Calculated properties

formula	symmetry	system	functional	remark	result
InGa4Sb5	I-4	Hg substituting for Ga, 1 in 12	DFT-HSE06	doubtful: it includes the strain energy of another functional's geometry	substitution energy 1.1 eV
Cd2SnBr6	C2/m	-	r²SCAN+D3(BJ)	doubtful	hole mass (harmonic mean over directions) 1.265 m_e
brownmillerite C2A	-	calcium-site antimony, 1 of 8 replaced	WC	-	calculated widest gap near the Fermi level 2.134 eV; calculated gap between filled and empty levels 0.666 eV
ZrGe2O6	P-31m	(11-20) surface plane, 9.8 Å thick layer	DFT-r2SCAN	-	calculated smallest direct gap 4.225 eV
Sr4Ca3Au2	C2/m	neutral interstitial nitrogen, 27-atom host supercell	DFT-PBEsol	-	density of states within about 0.4 eV of the Fermi level 0.856 states/eV per atom
Ni2AuCuN	P4/mmm	-	DFT (LDA)	-	density of states within about 0.4 eV of the Fermi level 0.609 states/eV per atom
Pd5Sn7	I4mm	-	DFT-r2SCAN	-	density of states within about 0.4 eV of the Fermi level 0.352 states/eV per atom
ordered Ta0.8Nb0.2Ir	P4/mmm	(101) surface plane, 11.3 Å thick layer	vdW-DF-cx	doubtful: it includes the strain energy of another functional's geometry	surface energy 3.4 J/m²
Ti3Zn3N	Fd-3m	-	r²SCAN+SOC	-	formation energy -0.8 eV per atom
CaZn3Ga	I4mm	(100) surface, 6.3 Å film	DFT-HSE06	doubtful: it includes the strain energy of another functional's geometry	surface energy 1.0 J/m²
orthorhombic strontium tin oxide	Pnma	-	MACE-MPA-0 (machine-learned potential)	-	formation energy -2.4 eV per atom
Sr4GaBi	C2/c	-	DFT-PBEsol	-	density of states within about 0.4 eV of the Fermi level 0.763 states/eV per atom
BaCuSn	P63/mmc	neutral tin vacancy, relative to the pure elements, supercell of 24 atoms	r²SCAN+SOC	doubtful: it includes the strain energy of another functional's geometry	formation energy 1.9 eV
BaWO4	C2/c	Ge substituting for W, 1 in 4	DFT-HSE06	-	calculated widest gap near the Fermi level 3.809 eV; calculated gap between filled and empty levels 2.116 eV; net spin moment of the cell 2 μB; largest spin moment on one atom 0.763 μB
FeCoNi4	Pmm2	(110) surface plane, 4.0 Å thick layer	r²SCAN+rVV10	-	density of states within about 0.2 eV of the Fermi level 0.893 states/eV per atom; largest spin moment on one atom 3.236 μB
Cu2CdGeS3Te	Cm	-	GW (G0W0@r²SCAN)	-	calculated smallest direct gap 0.971 eV
La2Co3CuAs4	P-4m2	-	DFT-r2SCAN	-	formation energy -0.8 eV per atom
Ta3Al2	P4/mbm	(101) surface plane, 10.8 Å thick layer	vdW-DF3-opt2	-	density of states within about 0.2 eV of the Fermi level 0.545 states/eV per atom
PbSnSe2	Cmmm	-	DFT-HSE06	doubtful: it includes the strain energy of another functional's geometry	formation energy -0.5 eV per atom
ordered Ba2.5Sr0.5Mg2	P4/mmm	barium-site calcium (4-fold site), 1 of 20 replaced	PET-OMAD-S (machine-learned potential)	-	substitution energy 0.1 eV
Y5TeSe5	P-1	-	MGGAC	-	density of states within about 0.4 eV of the Fermi level 0.337 states/eV per atom
KMnTe2	I-4m2	-	DFT-r2SCAN	-	volume 34 Å³ per atom
MgSc2Au2	P4/mbm	(100) surface plane, 11.5 Å thick layer	DFT-HSE06	doubtful: it includes the strain energy of another functional's geometry	surface energy 1.5 J/m²
SrMgAg2In2	P-3m1	-	DFT-r2SCAN	-	volume 25 Å³ per atom